## Cu3HfTe4 (P-43m)
r²SCAN+rVV10 results
electrons per atom (filled shells, Te 5p): 4.5
band centre from the Fermi level (filled shells, Te 5p): -2.54 eV

## Ba1 Er2 Ni1 O5 (Immm, #71)
r²SCAN+U results
electrons per atom (filled shells, Ba 5p): 5.9
band centre from the valence band top (filled shells, Ba 5p): -11.85 eV
electrons per atom (filled shells, Er 5d): 1.3
band centre from the valence band top (filled shells, Er 5d): -3.20 eV
electrons per atom (filled shells, Ni 3d): 8.2
band centre from the valence band top (filled shells, Ni 3d): -2.94 eV

## Cu4 Ga3 La2 Sn1 (P$\bar{4}$m2, #115)
r2SCAN results
electrons per atom (filled shells, La 5d): 2.2
band centre from the Fermi level (filled shells, La 5d): -2.28 eV
electrons per atom (filled shells, La 4f): 0.2
band centre from the Fermi level (filled shells, La 4f): -1.74 eV
electrons per atom (filled shells, Cu 3d): 9.7
band centre from the Fermi level (filled shells, Cu 3d): -3.23 eV

## Cu1 Ni1 Sc1 Si2 (I$\bar{4}$m2, #119)
r2SCAN results
electrons per atom (filled shells, Sc 3d): 1.9
band centre from the Fermi level (filled shells, Sc 3d): -2.19 eV
electrons per atom (filled shells, Ni 3d): 8.9
band centre from the Fermi level (filled shells, Ni 3d): -2.24 eV
electrons per atom (filled shells, Cu 3d): 9.7
band centre from the Fermi level (filled shells, Cu 3d): -4.06 eV

## Fe4 Nb1 Ti3 (P4/mmm, #123)
r2SCAN results
electrons per atom (filled shells, Ti 3d): 2.9
band centre from the Fermi level (filled shells, Ti 3d): -1.94 eV
electrons per atom (filled shells, Nb 4d): 4.3
band centre from the Fermi level (filled shells, Nb 4d): -2.69 eV
electrons per atom (filled shells, Fe 3d): 6.9
band centre from the Fermi level (filled shells, Fe 3d): -2.11 eV

## Ca2LaAg3 (P4/mmm)
r2SCAN results
electrons per atom (filled shells, La 5d): 2.5
band centre from the Fermi level (filled shells, La 5d): -1.74 eV
electrons per atom (filled shells, La 4f): 0.1
band centre from the Fermi level (filled shells, La 4f): -1.58 eV
electrons per atom (filled shells, Ag 4d): 9.8
band centre from the Fermi level (filled shells, Ag 4d): -5.05 eV

## Ba3 Mg3 Sn8 (Immm, #71)
r2SCAN results
electrons per atom (filled shells, Ba 5p): 6.0
band centre from the Fermi level (filled shells, Ba 5p): -14.18 eV
electrons per atom (filled shells, Sn 5s): 1.6
band centre from the Fermi level (filled shells, Sn 5s): -7.27 eV
electrons per atom (filled shells, Sn 5p): 3.2
band centre from the Fermi level (filled shells, Sn 5p): -2.49 eV

## F6 Na2 Nb1 (P4$_{2}$/mnm, #136)
r2SCAN results
electrons per atom (filled shells, Nb 4d): 2.5
band centre from the valence band top (filled shells, Nb 4d): -5.60 eV
electrons per atom (filled shells, F 2p): 5.6
band centre from the valence band top (filled shells, F 2p): -6.46 eV

## Ir1 La1 Mg2 (Cmcm, #63)
r2SCAN results
electrons per atom (filled shells, La 5d): 2.6
band centre from the Fermi level (filled shells, La 5d): -2.17 eV
electrons per atom (filled shells, La 4f): 0.2
band centre from the Fermi level (filled shells, La 4f): -1.60 eV
electrons per atom (filled shells, Ir 5d): 8.5
band centre from the Fermi level (filled shells, Ir 5d): -2.33 eV

## Ge1 Sn1 Sr1 Zn2 (I4mm, #107)
r2SCAN results
electrons per atom (filled shells, Ge 4s): 1.7
band centre from the Fermi level (filled shells, Ge 4s): -9.05 eV
electrons per atom (filled shells, Ge 4p): 3.8
band centre from the Fermi level (filled shells, Ge 4p): -3.23 eV

## C$_{24}$H$_{18}$Cl$_{2}$N$_{4}$O$_{2}$ (P$\bar{1}$, #2)
r²SCAN+rVV10 results
electrons per atom (filled shells, C 2p): 2.6
band centre from the valence band top (filled shells, C 2p): -5.09 eV
electrons per atom (filled shells, H 1s): 0.6
band centre from the valence band top (filled shells, H 1s): -6.02 eV
electrons per atom (filled shells, O 2p): 5.0
band centre from the valence band top (filled shells, O 2p): -3.94 eV

## Co1 In2 Ti6 (P$\bar{6}$2m, #189)
r2SCAN results
electrons per atom (filled shells, In 5p): 2.7
band centre from the Fermi level (filled shells, In 5p): -2.24 eV